First-principles data

Formula & Symmetry & Case & Method & Remark & Result \\
\hline
α-cristobalite SiO2(101) with a single-silanol density of 4.9 nm⁻² & - & reaction O-SiHCl2* + OH → O-SiCl2* + H2O (hydrogen abstraction by a radical; following O-H* + SiHCl3 → O-SiHCl2* + HCl; the grafted Si is bonded to one O of the surface), 1.63 nm² supercell & RPBE//r2SCAN+rVV10 & not checked against measurements; a higher saddle may lie on the way; depends by tenths of an eV on whether the radical is hydrogen-bonded; depends on whether the radical takes a hydrogen bond; the saddle covers only a later part of the step & ETS − EIS (activation barrier from the start of the path) 0.98 eV; energy of the transition state with respect to the infinitely separated reactants -0.34 eV \\
wurtzite aluminum nitride & - & cadmium-on-aluminum substitution (CdAl), charge +1, spin 1, about C1 symmetry, nucleus: Al with 4 N at 1.88 to 1.90 Å, 1.9 Å from the atom with the most spin, mean of 2 alike & DD-PBE0 on HSE06 geometries & - & aluminum-27 nuclear quadrupole coupling eQV_zz/h 4.60 MHz; ∫(ρ↑ − ρ↓) dV over the atom's Voronoi cell -0.003 electrons \\
bare amorphous Al2O3 & - & etch step (*Br)(*O)(*OH)2AlBr2 → the surface without it + AlBr3(g) (AlBr3 leaving; once the site has reacted with 3 HBr), at the Al that starts bonded to O at 1.86, O at 1.92, O at 1.96, Br at 2.42, Br at 2.60 and Br at 2.65 Å, whose 1.92 Å bond breaks, whose 1.86 Å bond breaks, whose 1.96 Å bond breaks, 1.11 nm² cell & r2SCAN+rVV10 & one patch of a glass that a learned potential made; the saddle covers only part of the step; the saddle may be that of another motion; charges from the smooth valence density & QTAIM charge of the reacting Br atom in the transition state -0.77 e \\
amorphous HfO2 bearing 6.7 OH groups per square nanometer & - & C atom (in CH4AlO; bonded to 3 H and Al) of the adsorbed product of the step O-AlMe2* + H2O → O-AlMe(OH)* + CH4 (earlier: AlMe3 monomer binds at O-H and loses Me as CH4), coverage = 0.84/nm2 & PBEsol ΔSCF on r2SCAN+rVV10 geometries & not checked against measurements; one small patch, and a learned potential made the glass; the product may have lower forms & C 1s core-level shift (CLS) referenced to C coordinated by 3 H and Al in the free AlMe3 molecule -1.32 eV \\
bare Ir(111) & - & band of the antisymmetric Ir-N stretch of NH2 bonded to two Ir (2 modes per cell) at the reacting site after the step N2H4 → NH2* + NH2* (N2H4 dissociates at its N-N bond), 1.0 nm² cell & r2SCAN+rVV10 & not checked against measurements; the product may have lower forms & IR band intensity per simulation cell (electric field along the surface normal) 0.0 km/mol \\
ordered Hf0.5Zr0.5O2 & Pc, No. 7 & carbon-on-oxygen substitution (CO), O position, neighbour shell 2 Hf + 2 Zr averaging 2.19 Å, spin moment 0 μB at q = +2, 1 μB at q = +1, metastable at q = +1 & DD-r2SCAN + one-dimensional multiphonon theory with HSE06 coupling & it has rearranged away from the named sites; one charge is never the lowest (negative U); from an extrapolated curve; near or past the s-wave limit, so it only shows fast capture; such values missed their lab check badly, and real capture can be far faster & direct MPE electron capture cross section at 300 K (initial charge +2) 4.9e-14 cm² \\
amorphous ternary oxide containing indium and gallium in a mole ratio of 1 to 2 & - & Ga atom (bonded to 5 O; 2.72 Å from the defect) at an O vacancy holding two H (charge +2; as one H on metal and a hydroxyl; the missing O was bonded to 2 In and 1 Ga; nearest metals Ga at 1.9 Å, In at 2.3 Å, In at 2.4 Å, In at 3.4 Å and Ga at 3.5 Å) & LAK on r2SCAN geometries & such values missed their lab check; a learned potential made the glass; includes a lasting rearrangement of the glass & nuclear quadrupole coupling constant C_Q of ⁷¹Ga 25.0 MHz \\
•Si≡Si3 defect near the HfO2/Si(001) interface & - & 0.7 Å into the Si from interface 2, the lower (001) face of Si against HfO2, total charge 0, reaction: Si• + HF → Si-F + H & HISS + transition-state theory with a kT/h prefactor & one path at one site in one model; the released atom ends up bonded, not free; more than one step, with one saddle converged; a carrier stays in the bands, so the reacting atoms have another charge; not checked against measurements & zero-point-corrected log10 of the reverse reaction rate in s⁻¹ at 125 °C -2.3; zero-point-corrected log10 of the reverse reaction rate in s⁻¹ at 400 °C 4.2 \\
Mo_Al in RuAl(110) (top surface layer, Al/Ru-terminated) & - & - & rev-vdW-DF2 & this method missed its lab check on pure metals & E_sub (Mo replacing Al, solid Mo and Al as references) 1.07 eV; energy change on moving the impurity to this site from an equivalent site 4.2 Å below the surface 0.49 eV \\
reaction Ru(cymene)(chd)* + O* → Ru(chd)* + cyclo[C(CH(CH3)2)CHCHC(CH3)(O)CHCH]* on Ru(10-11) & - & chd: 1,3-cyclohexadiene, cymene: p-cymene & harmonic transition-state theory on r2SCAN+rVV10//rev-vdW-DF2 & the same calculation in rev-vdW-DF2 missed its lab check on barriers; the path may rise further; only an estimate, as no saddle converged & log10 of the forward rate constant in s⁻¹ at 200 °C, per site at unit coverages -5.4; log10 of the forward rate constant in s⁻¹ at 300 °C, per site at unit coverages -2.2; log10 of the forward rate constant in s⁻¹ at 400 °C, per site at unit coverages 0.1 \\
gallium interstitial near the heterointerface of an amorphous Al2O3 film on amorphous InGaZn4O7 & - & host a-Al2O3, depth from interface 2: 4.6 Å, bonded neighbors: 4 O at q = +3, 1 O at q = +1 & HISS & one site in one model; one charge is only metastable; includes a wider rearrangement of the stack; the defect moves or rebonds away from this site; not converged with the cell's size; its depth differs with its charge; the same calculation in HSE06 missed its lab check & thermodynamic charge-state transition energy (+3/+2) measured from the valence band top of amorphous InGaZn4O7 6.02 eV; thermodynamic charge-state transition energy (+3/+1) measured from the valence band top of amorphous InGaZn4O7 4.51 eV \\
H transfer to the surface (Si3H8* → SiH3SiHSiH3* + H*) on the Si-terminated NbSi2(10-12) slab with a preadsorbed I layer of 5.2 atoms nm⁻² & - & surface cell area 1.53 nm² & harmonic transition-state theory on optB88-vdW//rev-vdW-DF2 & the same calculation in rev-vdW-DF2 missed its lab check on clean surfaces' barriers; the surface itself rearranges; the layer rearranges into a higher form than its reference, and a lower one may exist & 300 °C reverse rate constant per site at unit coverages, log10(k/s⁻¹) 5.2 \\
reaction of H3PO4 with Si(OH)3–OSi(OH)3 (model compound for SiO2) that cleaves the Si–O linkage in aqueous solution & - & microsolvated with 1 extra H2O, 1 mol·L⁻¹ etchant, associative (via adduct) & ωB97M-V/C-PCM//B3LYP-D4 & this method missed its lab check & maximum Gibbs energy rise from the reactants or any minimum to a later transition state at 25 °C 80.7 kJ mol⁻¹; log10 of the reaction rate per bond in 1/s from the Eyring equation at 25 °C with 1 M etchant -1.3 \\
amorphous oxide with a metal composition of In:Ga:Zn = 2:1:2 & - & O atom (neighbours Ga at 1.94 Å (which has 4 O), Zn at 2.05 Å (4 O), In at 2.11 Å (6 O); 2.52 Å from the defect) at an O vacancy holding one H (charge 0; as H on metal; the missing O was bonded to 2 In and 1 Ga; nearest metals Ga at 1.6 Å, In at 1.7 Å, Ga at 3.3 Å, In at 3.4 Å and Zn at 3.5 Å) & LAK on r2SCAN geometries & not checked against measurements; a learned potential made the glass; it may ionize in a larger cell; this form is never the stable one in HSE06 & isotropic hyperfine interaction constant of the ¹⁷O nucleus -48.1 MHz; ¹⁷O HFC tensor principal value of least magnitude -36.7 MHz; intermediate-magnitude ¹⁷O A-tensor principal component -37.1 MHz; principal ¹⁷O hyperfine coupling constant of largest magnitude -70.5 MHz \\
amorphous InGaZnO4 slab bearing 6.9 OH per square nanometer of surface & - & band of the bend of OH bonded to Ga and In (the highest in wavenumber of 4 such; one mode per cell) at the reacting site before the step O-H* + WF6 → O-WF5* + HF, cell area 1.2 nm² & r2SCAN+rVV10 & not checked against measurements; one small patch, and a learned potential made the glass & IR band intensity per simulation cell (electric field along the surface normal) 8.3 km/mol \\
fluorinated rutile TiO2(110), with 5.2 terminal F and 5.2 bridging F per nm² & - & etch step *TiF + *O + HF(g) + H2O(g) → *TiF-F + *O-H + H2O(g) (HF splitting its H-F bond over TiF and O, with H2O as the proton's relay), 1.15 nm² cell & rev-vdW-DF2//r2SCAN+rVV10 & not checked against measurements; a higher saddle may lie on the way; sensitive to the slab's thickness; the saddle covers only a later part of the step; the surface is metastable, as it has a lower form & activation barrier relative to the adsorbed state 0.85 eV; ETS relative to the separated reactants 0.13 eV \\
OsAl & Pm-3m, No. 221 & iridium diffusion via vacancies, substitutional on the Al site, paired with an Al vacancy, chemical potentials limited by the elemental phases or spontaneous vacancy formation, competing compounds neglected & optB86b-vdW on r2SCAN geometries & the same calculation in r2SCAN missed its lab check; an upper bound; diffusion in real samples may be far faster & Ea for diffusion, equilibrium cv, Os-rich 5.47 eV; Ea for diffusion, equilibrium cv, Al-rich 6.21 eV \\
hydroxylated wz-ZnO(0001) (5.6 μ-OH nm⁻²) & - & Hf atom (bonded to 3 N and C, and to 2 O of the surface) of intact adsorbed HfCp(NMe2)3, coverage = 0.92/nm2 & r2SCAN ΔSCF on r2SCAN+rVV10 geometries & its lab check passed, but had no case like this; the slab has an unscreened polarization field; partly dissociated, with a bond stretched by over 18%; the slab's own field lowers the top's lines by roughly 0.2 eV against the substrate's; its calibration, in a metal, may not carry over; a bond of the surface opens; less sure for a transition metal in a compound & BE(Hf 4f7/2) relative to E_vac of the surface prior to adsorption (single-line experimental calibration) 18.19 eV \\
zinc-blende ZnTe & - & phosphorus-on-tellurium substitution paired with an aluminum-on-zinc substitution (PTe–AlZn), most stable configuration of each charge state & HSE06 & not checked against measurements & algebraically smallest eigenvalue of Pij, the elastic dipole tensor, in the 0 charge state (positive if the crystal expands) -6.1 eV; P2 (q = 0), elastic dipole tensor eigenvalue with P1 ≤ P2 ≤ P3 (positive for expansion) -5.5 eV; P1 in the 0 charge state (elastic dipole principal values ordered P1 ≥ P2 ≥ P3, positive for dilatation of the crystal) -5.5 eV \\
an O vacancy with added H near the interface of amorphous Al2O3 on amorphous SiO2 & - & 2.6 Å into the amorphous Al2O3 from interface 1 & HSE06 & one site in one model & spin-only total magnetic moment of the supercell, charge state +1 0.00 μB; length of the shortest bond formed by the H atom, with Al, charge state +1 1.544 Å; IAO partial charge on H (charge state +1) -0.21 e \\
gas-phase ligand-exchange reaction Ta(CH3)3Cl2 + GeH4 → TaH(CH3)2Cl2 + GeH3CH3 & - & - & PW6B95-D3(BJ)//ωB97X-D3(BJ) & not checked against measurements & ΔH‡(298 K) relative to separated reactants on the singlet surface 133.7 kJ mol⁻¹ \\
HF adsorbed on silicon-terminated PtSi(011) (lattice axes b < a < c) with a precoverage of 5.1 F per nm² & - & surface cell area 1.58 nm² & r2SCAN+rVV10//rev-vdW-DF2 & the same calculation in rev-vdW-DF2 missed its lab check on clean surfaces & surface binding energy of the adsorbate, Eb (negative if bound) -0.31 eV; ΔΔE_ads vs. clean surface (positive = weaker binding) -0.05 eV \\
clean TiO2-terminated (001) surface of tetragonal SrTiO3 & - & etch step *OH + *OH → *O + H2O(g) (H2O forming from OH and a neighbouring OH; once the site has reacted with 2 HCl), 1.21 nm² surface cell & rev-vdW-DF2//r2SCAN+rVV10 & not checked against measurements; the initial surface may have a lower form & activation energy 0.76 eV; reverse barrier height referenced to the adsorbed products 0.12 eV \\
normal Ge-Ge bond close to the Ge(001)/GeO2 interface in model 2 & - & 0.0 Å deep in Ge, measured from interface 1 & TASK & one site in one model; shallow levels aren't counted & Fermi-level-independent charge state within the band gap of Ge 0.00 e \\